Simulation summary

r²SCAN run on Zn_In-H complex near the a-HfO2/a-In2O3 interface, 3.1 Å deep in a-In2O3, measured from interface 1 (remark: one site in one model; shallow levels aren't counted; its depth differs with its charge) finished: stable charge with the Fermi level at the VBM of amorphous In2O3 = 2 e, stable charge with the Fermi level at the CBM of amorphous In2O3 = 0.00 e